DFT results

tetragonal Pt2LaB2C (space group I4/mmm) was studied in the bands' velocities (r2SCAN, with PBEsol's spin-orbit correction), where its unscreened plasma frequency ω_p from the r²SCAN functional equals 4.33 eV. orthorhombic Hg8Mg3Sr3 (space group Immm) was studied in r²SCAN, where its unscreened plasma frequency ω_p from the r²SCAN functional equals 3.77 eV, its r2SCAN square-wire resistivity ρ (w = 8 nm, T = 300 K) equals 52.8 micro-ohm cm, its phonon contribution to the resistivity at 77 K (Ziman formula, r2SCAN meta-GGA) equals 9.81 micro-ohm cm, its Drude mean free time of electrons at 300 K from the r2SCAN functional equals 7.9 fs, its temperature coefficient of the phonon-limited resistivity at 300 K in r2SCAN equals 0.341 % per K and its electrical resistivity anisotropy ratio (max/min) equals 1.50. Within the bands' velocities (r2SCAN, with PBEsol's spin-orbit correction), tetragonal Ta5Sb4 (space group I4/m) is found to have an unscreened plasma frequency ω_p from the r²SCAN functional of 2.43 eV. orthorhombic Pd3NaSi2 (space group Imm2) was studied in r²SCAN, where its unscreened plasma frequency ω_p from the r²SCAN functional equals 3.11 eV, its r2SCAN square-wire resistivity ρ (w = 8 nm, T = 300 K) equals 52.1 micro-ohm cm, its phonon contribution to the resistivity at 77 K (Ziman formula, r2SCAN meta-GGA) equals 4.42 micro-ohm cm, its Drude mean free time of electrons at 300 K from the r2SCAN functional equals 18.0 fs, its temperature coefficient of the phonon-limited resistivity at 300 K in r2SCAN equals 0.371 % per K and its resistivity ratio of the least conductive to the most conductive direction at the r2SCAN level equals 1.07. Within the bands' velocities (r2SCAN, with PBEsol's spin-orbit correction), Ba3Pd4Sb4 (space group C2/m) is found to have an unscreened plasma frequency ω_p from the r²SCAN functional of 2.87 eV. trigonal Zr6N (space group P-31m) was studied in r²SCAN, where its unscreened plasma frequency ω_p from the r²SCAN functional equals 2.47 eV, its r2SCAN square-wire resistivity ρ (w = 8 nm, T = 300 K) equals 100.4 micro-ohm cm, its phonon contribution to the resistivity at 77 K (Ziman formula, r2SCAN meta-GGA) equals 13.98 micro-ohm cm, its Drude relaxation time at 300 K equals 8.9 fs, its temperature coefficient of the phonon-limited resistivity at 300 K in r2SCAN equals 0.364 % per K and its resistivity ratio of the least conductive to the most conductive direction at the r2SCAN level equals 1.24. Within r²SCAN, cubic GaNiLi2 (space group F-43m) is found to have an unscreened plasma frequency ω_p from the r²SCAN functional of 6.93 eV, a r2SCAN square-wire resistivity ρ (w = 8 nm, T = 300 K) of 19.3 micro-ohm cm, a phonon contribution to the resistivity at 77 K (Ziman formula, r2SCAN meta-GGA) of 1.19 micro-ohm cm, a Drude mean free time of electrons at 300 K from the r2SCAN functional of 12.4 fs, a temperature coefficient of the phonon-limited resistivity at 300 K in r2SCAN of 0.380 % per K and an electrical resistivity anisotropy ratio (max/min) of 1.00. monoclinic Ta2Ti3C4 (space group C2/m) was studied in r²SCAN, where its unscreened plasma frequency ω_p from the r²SCAN functional equals 3.25 eV, its r2SCAN square-wire resistivity ρ (w = 8 nm, T = 300 K) equals 38.5 micro-ohm cm, its phonon contribution to the resistivity at 77 K (Ziman formula, r2SCAN meta-GGA) equals 2.73 micro-ohm cm, its Drude relaxation time at 300 K equals 16.0 fs, its temperature coefficient of the phonon-limited resistivity at 300 K in r2SCAN equals 0.463 % per K and its resistivity ratio of the least conductive to the most conductive direction at the r2SCAN level equals 1.83. Within r²SCAN, orthorhombic Ga3Cu2Er3 (space group Cmcm) is found to have an unscreened plasma frequency ω_p from the r²SCAN functional of 3.30 eV, a r2SCAN square-wire resistivity ρ (w = 8 nm, T = 300 K) of 38.5 micro-ohm cm, a phonon contribution to the resistivity at 77 K (Ziman formula, r2SCAN meta-GGA) of 9.25 micro-ohm cm, a Drude mean free time of electrons at 300 K from the r2SCAN functional of 9.5 fs, a temperature coefficient of the phonon-limited resistivity at 300 K in r2SCAN of 0.348 % per K and a resistivity ratio of the least conductive to the most conductive direction at the r2SCAN level of 2.73. Within the bands' velocities (r2SCAN, with PBEsol's spin-orbit correction), HfTi2N (space group Cmmm) is found to have an unscreened plasma frequency ω_p from the r²SCAN functional of 3.55 eV. Within r²SCAN, trigonal Hf6CO (space group P-31c) is found to have an unscreened plasma frequency ω_p from the r²SCAN functional of 1.77 eV, a r2SCAN square-wire resistivity ρ (w = 8 nm, T = 300 K) of 78.3 micro-ohm cm, a phonon contribution to the resistivity at 77 K (Ziman formula, r2SCAN meta-GGA) of 10.12 micro-ohm cm, a Drude relaxation time at 300 K of 25.6 fs, a temperature coefficient of the phonon-limited resistivity at 300 K in r2SCAN of 0.371 % per K and a resistivity ratio of the least conductive to the most conductive direction at the r2SCAN level of 1.86. cubic Hf3LiH8 (space group Pm-3m) was studied in r²SCAN, where its unscreened plasma frequency ω_p from the r²SCAN functional equals 3.91 eV, its r2SCAN square-wire resistivity ρ (w = 8 nm, T = 300 K) equals 36.2 micro-ohm cm, its phonon contribution to the resistivity at 77 K (Ziman formula, r2SCAN meta-GGA) equals 3.58 micro-ohm cm, its Drude mean free time of electrons at 300 K from the r2SCAN functional equals 14.8 fs, its phonon-limited temperature coefficient of resistivity α (300 K) equals 0.396 % per K and its resistivity ratio of the least conductive to the most conductive direction at the r2SCAN level equals 1.00. orthorhombic Zr6O2N (space group Pnnm) was studied in r²SCAN, where its unscreened plasma frequency ω_p from the r²SCAN functional equals 2.56 eV, its r2SCAN square-wire resistivity ρ (w = 8 nm, T = 300 K) equals 58.1 micro-ohm cm, its phonon contribution to the resistivity at 77 K (Ziman formula, r2SCAN meta-GGA) equals 7.68 micro-ohm cm, its Drude mean free time of electrons at 300 K from the r2SCAN functional equals 11.0 fs, its phonon-limited temperature coefficient of resistivity α (300 K) equals 0.394 % per K and its resistivity ratio of the least conductive to the most conductive direction at the r2SCAN level equals 2.18. Within r²SCAN, LiRuIn2 (space group Fm-3m) is found to have an unscreened plasma frequency ω_p from the r²SCAN functional of 6.08 eV, a r2SCAN square-wire resistivity ρ (w = 8 nm, T = 300 K) of 25.4 micro-ohm cm, a phonon contribution to the resistivity at 77 K (Ziman formula, r2SCAN meta-GGA) of 2.20 micro-ohm cm, a Drude relaxation time at 300 K of 11.54 fs, a temperature coefficient of the phonon-limited resistivity at 300 K in r2SCAN of 0.352 % per K and a resistivity ratio of the least conductive to the most conductive direction at the r2SCAN level of 1.00. Within r²SCAN, hexagonal CdAuZr (space group P63/mmc) is found to have an unscreened plasma frequency ω_p from the r²SCAN functional of 4.11 eV, a r2SCAN square-wire resistivity ρ (w = 8 nm, T = 300 K) of 29.4 micro-ohm cm, a phonon contribution to the resistivity at 77 K (Ziman formula, r2SCAN meta-GGA) of 6.47 micro-ohm cm, a Drude relaxation time at 300 K of 9.03 fs, a temperature coefficient of the phonon-limited resistivity at 300 K in r2SCAN of 0.347 % per K and a resistivity ratio of the least conductive to the most conductive direction at the r2SCAN level of 2.39. orthorhombic In2AuNa (space group Cmcm) was studied in r²SCAN, where its unscreened plasma frequency ω_p from the r²SCAN functional equals 4.86 eV, its r2SCAN square-wire resistivity ρ (w = 8 nm, T = 300 K) equals 35.2 micro-ohm cm, its phonon contribution to the resistivity at 77 K (Ziman formula, r2SCAN meta-GGA) equals 3.90 micro-ohm cm, its Drude mean free time of electrons at 300 K from the r2SCAN functional equals 11.2 fs, its temperature coefficient of the phonon-limited resistivity at 300 K in r2SCAN equals 0.343 % per K and its resistivity ratio of the least conductive to the most conductive direction at the r2SCAN level equals 2.09. monoclinic CuNi4La2B4 (space group C2/m) was studied in r²SCAN, where its unscreened plasma frequency ω_p from the r²SCAN functional equals 2.32 eV, its r2SCAN square-wire resistivity ρ (w = 8 nm, T = 300 K) equals 100.0 micro-ohm cm, its phonon contribution to the resistivity at 77 K (Ziman formula, r2SCAN meta-GGA) equals 12.98 micro-ohm cm, its Drude mean free time of electrons at 300 K from the r2SCAN functional equals 10.5 fs, its temperature coefficient of the phonon-limited resistivity at 300 K in r2SCAN equals 0.390 % per K and its electrical resistivity anisotropy ratio (max/min) equals 1.56. Within r²SCAN, orthorhombic Cu5Ni5Y2 (space group Pmmm) is found to have an unscreened plasma frequency ω_p from the r²SCAN functional of 3.79 eV, a r2SCAN square-wire resistivity ρ (w = 8 nm, T = 300 K) of 16.8 micro-ohm cm, an electron-phonon resistivity at 77 K in the Ziman approximation of 2.53 micro-ohm cm, a Drude mean free time of electrons at 300 K from the r2SCAN functional of 21.2 fs, a temperature coefficient of the phonon-limited resistivity at 300 K in r2SCAN of 0.363 % per K and a resistivity ratio of the least conductive to the most conductive direction at the r2SCAN level of 2.67. Within r²SCAN, monoclinic Sc3Tl2Te6 (space group C2/m) is found to have an unscreened plasma frequency ω_p from the r²SCAN functional of 2.25 eV, a r2SCAN square-wire resistivity ρ (w = 8 nm, T = 300 K) of 83.0 micro-ohm cm, a phonon contribution to the resistivity at 77 K (Ziman formula, r2SCAN meta-GGA) of 11.46 micro-ohm cm, a Drude mean free time of electrons at 300 K from the r2SCAN functional of 17.0 fs, a temperature coefficient of the phonon-limited resistivity at 300 K in r2SCAN of 0.348 % per K and a resistivity ratio of the least conductive to the most conductive direction at the r2SCAN level of 2.18. Ni3RhAl4 (space group P4/mmm) was studied in r²SCAN, where its unscreened plasma frequency ω_p from the r²SCAN functional equals 5.64 eV, its r2SCAN square-wire resistivity ρ (w = 8 nm, T = 300 K) equals 17.9 micro-ohm cm, its electron-phonon resistivity at 77 K in the Ziman approximation equals 1.05 micro-ohm cm, its Drude mean free time of electrons at 300 K from the r2SCAN functional equals 20.5 fs, its temperature coefficient of the phonon-limited resistivity at 300 K in r2SCAN equals 0.374 % per K and its resistivity ratio of the least conductive to the most conductive direction at the r2SCAN level equals 1.12. hexagonal Ti6Si2B (space group P-62m) was studied in r²SCAN, where its unscreened plasma frequency ω_p from the r²SCAN functional equals 2.99 eV, its r2SCAN square-wire resistivity ρ (w = 8 nm, T = 300 K) equals 18.7 micro-ohm cm, its phonon contribution to the resistivity at 77 K (Ziman formula, r2SCAN meta-GGA) equals 2.29 micro-ohm cm, its Drude mean free time of electrons at 300 K from the r2SCAN functional equals 19.6 fs, its phonon-limited temperature coefficient of resistivity α (300 K) equals 0.415 % per K and its resistivity ratio of the least conductive to the most conductive direction at the r2SCAN level equals 4.97. Within the bands' velocities (r2SCAN, with PBEsol's spin-orbit correction), tetragonal Au4Pd2Sr (space group I4/mmm) is found to have an unscreened plasma frequency ω_p from the r²SCAN functional of 3.69 eV. Within the bands' velocities (r2SCAN, with PBEsol's spin-orbit correction), orthorhombic Hf3AsN (space group Cmcm) is found to have an unscreened plasma frequency ω_p from the r²SCAN functional of 3.00 eV. SnHf2C MAX phase was studied in r²SCAN, where its unscreened plasma frequency ω_p from the r²SCAN functional equals 5.29 eV, its r2SCAN square-wire resistivity ρ (w = 8 nm, T = 300 K) equals 24.3 micro-ohm cm, its phonon contribution to the resistivity at 77 K (Ziman formula, r2SCAN meta-GGA) equals 2.51 micro-ohm cm, its Drude mean free time of electrons at 300 K from the r2SCAN functional equals 11.3 fs, its temperature coefficient of the phonon-limited resistivity at 300 K in r2SCAN equals 0.380 % per K and its resistivity ratio of the least conductive to the most conductive direction at the r2SCAN level equals 2.09.